Calculated properties

When rhombohedral BaCO₃ [R3m, No. 160] is calculated with r²SCAN, the elastic tensor component C11 is 124 GPa, the elastic tensor component C12 is 44.6 GPa, the elastic tensor component C13 is 35.8 GPa, the elastic tensor component C33 is 36.0 GPa, the elastic tensor component C44 is 20.0 GPa and the elastic tensor component C14 is -6.5 GPa.

When triclinic C₁₄H₁₀N₂O₄PtS₄ [P-1, No. 2] is calculated with r2SCAN+rVV10, the elastic tensor component C44 is 17.1 GPa, the elastic tensor component C55 is 33.6 GPa, the elastic tensor component C66 is 14.2 GPa, the elastic tensor component C14 is 14.2 GPa, the elastic tensor component C15 is -22.1 GPa and the elastic tensor component C16 is -1.3 GPa.

When hexagonal Al₃AuZr₃Ge₂ [P-62m, No. 189] is calculated with r²SCAN, the elastic tensor component C11 is 174 GPa, the elastic tensor component C12 is 128 GPa, the elastic tensor component C13 is 91.3 GPa, the elastic tensor component C33 is 201 GPa and the elastic tensor component C44 is 74.8 GPa.

When AgCdAlTe3 [Cm] is calculated with r2SCAN+rVV10, the elastic tensor component C11 is 75.4 GPa, the elastic tensor component C12 is 30.7 GPa, the elastic tensor component C13 is 36.3 GPa, the elastic tensor component C22 is 69.1 GPa, the elastic tensor component C23 is 37.1 GPa and the elastic tensor component C33 is 67.2 GPa.

When monoclinic Na₂SeO₃ [P2₁/c, No. 14] is calculated with r²SCAN, the elastic tensor component C11 is 65.4 GPa, the elastic tensor component C12 is 26.1 GPa, the elastic tensor component C13 is 24.4 GPa, the elastic tensor component C22 is 81.7 GPa, the elastic tensor component C23 is 21.6 GPa and the elastic tensor component C33 is 56.2 GPa.

We ran r²SCAN on monoclinic Pt₆Mg₅Y [P2/m, No. 10] and found that its elastic tensor component C44 is 61.0 GPa, its elastic tensor component C55 is 43.6 GPa, its elastic tensor component C66 is 63.8 GPa, its elastic tensor component C15 is -12.9 GPa, its elastic tensor component C25 is 16.9 GPa and its elastic tensor component C35 is -2.8 GPa.

When triclinic Rb₄H₄Te₂O₁₀·10H₂O [P-1, No. 2] is calculated with r²SCAN, the elastic tensor component C11 is 44.5 GPa, the elastic tensor component C12 is 18.3 GPa, the elastic tensor component C13 is 27.9 GPa, the elastic tensor component C22 is 40.2 GPa, the elastic tensor component C23 is 20.8 GPa and the elastic tensor component C33 is 44.2 GPa.

We ran r2SCAN+rVV10 on monoclinic CuK₂P₃S₉ [P2₁/c, No. 14] and found that its elastic tensor component C46 is -0.7 GPa.